DFT results

Formula; Symmetry; System; Method; Remark; Lowest thermodynamically stable charge state [e]
ScAl7N8; Cm; La on Al's site, an ordered alloy, on the 2a site with 4 N neighbours at a mean 1.91 Å; DD-RSH-CAM; -; -1
alpha-CaF2; -; Ni(i) defect; r2SCAN with HSE06 band edges; "a lower state may be missing; a further charge may be stable"; -2
zinc-blende InP; F-43m; Pd on In's site; DD-RSH-CAM; a charge may not be stable; -2
2H-MoSe2; P63/mmc; Br(Se) defect; DD-RSH-CAM; "a charge may not be stable; this method missed its lab check"; -1
α-Ga2O3; R-3c; Al on Ga's site; DD-RSH-CAM; -; 0.00
2H-WSe2; -; Li(W) defect; DFT-HSE06; -; -2
B-Nb2O5; C2/c; Ru(i) defect; DD-RSH-CAM; "a lower state may be missing; a further charge may be stable; this method missed its lab check"; 0.00
corundum (Al2O3); -; Ta(i) defect; DD-RSH-CAM; "a lower state may be missing; a further charge may be stable; this method missed its lab check"; -3